DFT results

| formula | symmetry | method | result |
|---|---|---|---|
| hafnium zirconium boride (HfZrB3) | Cmcm | r2SCAN | reflectivity at 450 nm 48 %; reflectivity at 550 nm 47 %; reflectivity at 633 nm 48 %; reflectivity at 650 nm 48 % |
| Sr4ZrTi3O12 | P4/mmm | r2SCAN | formation energy per atom -3.45 eV per atom |
| V-Pt-Ga compound VPtGa | Cmmm | r2SCAN | net spin magnetisation including spin-orbit coupling 0.11 μB per formula unit |
| Rb2NaAl2(PO4)3 | P21/c | r2SCAN | occupation n_2p per O atom 5.1; mean energy of the filled oxygen 2p states measured from the valence band edge -2.85 eV |
| KPaBr5 | C2/c | r2SCAN+rVV10 shifted to the HSE06 gap | direct-transition absorption onset at α = 1 × 10⁴ cm⁻¹ 4.44 eV; calculated E_onset − Eg 1.21 eV; direct-transition absorption onset at α = 10 × 10⁴ cm⁻¹ 5.78 eV; coefficient of direct absorption for 589 nm light 0.00 per μm; ideal solar cell efficiency for a 0.5 μm thick absorber with direct absorption only 0.2 % |
| Li2Al2Si3O10·2H2O | Fdd2 | r2SCAN | formation energy relative to the convex hull 16 meV per atom; cohesive energy 5.45 eV per atom; mass density 2.19 g/cm^3 |
| Zr6ZnIn | P4/mmm | r2SCAN | reflectivity at 450 nm 51 %; reflectivity at 550 nm 57 %; reflectivity at 633 nm 60 %; reflectivity at 650 nm 60 % |
| KYC8O8 | P4/mcc | r2SCAN shifted to the HSE06 gap | static refractive index n(0) 1.86; high-frequency relative permittivity 3.48; index of refraction at 589 nm 1.93; static electronic birefringence 0.228; Δn at 589 nm 0.259; Abbe number Vd 19 |